Calculations on InGaZnO4 (R3m) with Ta on 11.1% of the Zn sites (1.4×10²¹ cm⁻³) (crystal with Ga and Zn in separate layers, periodic array of neutral dopants, at the undoped r2SCAN lattice, site symmetry m, no spin-orbit coupling) with r2SCAN (remark: not checked against measurements; another form is close in energy, and other methods may prefer it) yield a ⟨E⟩ − E_VBM of the lowest majority-spin Ta d conduction-band level of 3.48 eV, a bottom of the lowest-lying majority-spin tantalum d band in the conduction band above the valence-band edge of 3.44 eV, a top of the lowest tantalum d level, majority spin, in the conduction band, above the valence band edge of 3.52 eV, a lowest majority-spin Ta d-level occupancy in the CB of 100 % and a Ta-projected weight of the lowest spin-majority Ta d state in the conduction band of 71 %.